First-principles data

We ran PBE on a 2D sheet of Sn4Se3STe4 (-1% biaxial strain in its plane) and found that its mean in-plane stress, positive in tension is -0.727 N/m.